Simulation summary

compound, symmetry, method, E_form [eV atom⁻¹]
tetragonal Ba2MgZn4Al3, "P-4m2, #115", r²SCAN, -0.2
rhombohedral K2Pt3PuO12, "R-3m, #166", r²SCAN, -1.2
FeSnF6, C2/m, r2SCAN+U, -2.7
tetragonal Zr4CrBi2, "I4/mcm, #140", r²SCAN, -0.3
EuSbO2Cl, Cmcm, r²SCAN, -2.3
monoclinic SrFeNpO5, "C2/c, #15", r2SCAN+U, -2.7
V10Ga6C, P-31m, r²SCAN, -0.4
Rb10Au4O3, I4/mmm, r²SCAN, -0.7
tetragonal Pd4Ag3Al, "I4/mmm, #139", r²SCAN, -0.3
double perovskite Sm2NiMnO6, -, r2SCAN+U, -2.8
La2Ni4Ge3Sb, P4mm, r²SCAN, -0.7
Pd8AgSe2, Cm, r²SCAN, -0.1
tetragonal Y5RhS4, "I4/mmm, #139", r²SCAN, -1.9
monoclinic Pb3Br5Cl, "C2/m, #12", r2SCAN+rVV10, -1.1
cubic TaMnIrGa, "F-43m, #216", r²SCAN, -0.4
monoclinic OsAsSe, "P21/c, #14", r²SCAN, -0.3